Simulation summary

r2SCAN molecular dynamics run on clean W(110) surface, one impact of a neutral 25 eV Ar atom, normal incidence, aimed 0.1 Å from the topmost W atom, impact parameters 0.10 Å to top-layer W and 1.48 Å to W lying 2.1 Å below the top, slab temperature 0 K (remark: not checked against measurements; one trajectory, not a mean) finished: kinetic energy of the scattered Ar = 12.67 eV, ratio of outgoing to incoming kinetic energy for scattered argon = 50.7 %, angle of reflection θ_r of Ar relative to the normal = 8 degrees, angle between the incident and final velocities of the scattered Ar = 172 degrees
PBEsol molecular dynamics run on graphite(0001) surface, one impact of a neutral 30 eV Ar atom, incident along the normal, aimed at a point 0.1 Å from the middle of the widest gap between the top atoms, on a line that passes 1.32 Å from C at the top and 1.36 Å from C at the top, slab at 0 K (remark: not checked against measurements; one trajectory, not a mean) finished: kinetic energy of the scattered Ar = 2.98 eV, ratio of outgoing to incoming kinetic energy for scattered argon = 9.9 %
r2SCAN molecular dynamics run on clean (100) surface of silicon with buckled dimers in a p(2×2) arrangement, one impact of a neutral 50 eV Ar atom, incident at 55° from the normal, on a line that passes 0.80 Å from Si at the top and 1.31 Å from Si 1.4 Å below the top, slab at 0 K (remark: not checked against measurements; one trajectory, not a mean) finished: kinetic energy of the scattered Ar = 21.93 eV, ratio of outgoing to incoming kinetic energy for scattered argon = 43.9 %, angle of reflection θ_r of Ar relative to the normal = 62 degrees, angle between the incident and final velocities of the scattered Ar = 67 degrees
r2SCAN molecular dynamics run on clean Mo(110) surface, one impact of a neutral 25 eV Ar atom, incident along the normal, aimed at a point 0.1 Å from the middle of the widest gap between the top atoms, on a line that passes 1.56 Å from Mo at the top and 1.72 Å from Mo at the top, slab at 0 K (remark: not checked against measurements; one trajectory, not a mean) finished: kinetic energy of the scattered Ar = 2.44 eV, ratio of outgoing to incoming kinetic energy for scattered argon = 9.8 %, angle of reflection θ_r of Ar relative to the normal = 3 degrees, angle between the incident and final velocities of the scattered Ar = 177 degrees
r2SCAN molecular dynamics run on rearranged form of amorphous SiO2 with F, one impact of a neutral 15 eV Ar atom, incident along the normal, aimed at a point 0.1 Å from the highest Si atom, on a line that passes 0.89 Å from F 0.8 Å above the top and 0.10 Å from Si 0.4 Å below the top, slab at 0 K (remark: not checked against measurements; the total energy wasn't well conserved; one trajectory, not a mean; a learned potential made the glass) finished: kinetic energy of the scattered Ar = 1.71 eV, ratio of outgoing to incoming kinetic energy for scattered argon = 11.4 %
r2SCAN molecular dynamics run on HfO2(-111) (monoclinic, clean surface), one impact of a neutral 35 eV Ar atom, incident along the normal, aimed at a point 0.1 Å from the highest Hf atom, on a line that passes 1.69 Å from O at the top and 0.10 Å from Hf 0.9 Å below the top, slab at 0 K (remark: not checked against measurements; one trajectory, not a mean) finished: kinetic energy of the scattered Ar = 15.52 eV, ratio of outgoing to incoming kinetic energy for scattered argon = 44.3 %, angle of reflection θ_r of Ar relative to the normal = 10 degrees, angle between the incident and final velocities of the scattered Ar = 170 degrees
r2SCAN molecular dynamics run on clean Cu(111) surface, one impact of a neutral 35 eV Ar atom, normal incidence, aimed 0.1 Å from the topmost Cu atom, impact parameters 0.10 Å to top-layer Cu and 1.36 Å to Cu lying 2.1 Å below the top, slab temperature 0 K (remark: not checked against measurements; one trajectory, not a mean) finished: kinetic energy of the scattered Ar = 4.05 eV, ratio of outgoing to incoming kinetic energy for scattered argon = 11.6 %, angle of reflection θ_r of Ar relative to the normal = 16 degrees, angle between the incident and final velocities of the scattered Ar = 164 degrees
r2SCAN molecular dynamics run on monolayer of MoS2, one impact of a neutral 15 eV Ar atom, incident along the normal, aimed at a point 0.1 Å from the highest atom, which is S, on a line that passes 0.10 Å from S at the top and 1.73 Å from Mo 1.6 Å below the top, slab at 0 K (remark: not checked against measurements; one trajectory, not a mean) finished: kinetic energy of the scattered Ar = 1.18 eV, ratio of outgoing to incoming kinetic energy for scattered argon = 7.9 %, angle of reflection θ_r of Ar relative to the normal = 8 degrees, angle between the incident and final velocities of the scattered Ar = 172 degrees
r2SCAN molecular dynamics run on rearranged form of amorphous Si3N4 with F and NH, one impact of a neutral 25 eV Ar atom, incident along the normal, on a line that passes 0.33 Å from H 1.0 Å below the top and 0.78 Å from N 1.8 Å below the top, slab at 0 K (remark: not checked against measurements; the total energy wasn't well conserved; one trajectory, not a mean; a learned potential made the glass) finished: kinetic energy of the scattered Ar = 1.61 eV, ratio of outgoing to incoming kinetic energy for scattered argon = 6.4 %